First-principles data

Crystal & System & Method & Remark & Activation energy from the adsorbed reactant [eV] \\
\hline
reaction CN* → C* + N* on Al/Cu-terminated η2-CuAl(001) (axes b < c < a) & - & rev-vdW-DF2 & this method missed its lab check & 2.76 \\
reaction Ir(EtCp)(chd)* → Ir(cyclo[C(CHCH3)CHCHCHCH])(chd)* + H* on Ir(111) precovered with 5.6 NH per nm² & 1.61 nm² cell, chd: 1,3-cyclohexadiene & RPBE//rev-vdW-DF2 & the layer rearranges into a lower form than its reference; the barrier may be too high, as the path starts above the reactants' lowest state; counts from the reactant's rearranged layer; the top may be too high, as its layer is in a higher form than the reactant's; the search may have missed a lower arrangement of the layer; the reactant is unbound in this method, so this means little & 1.65 \\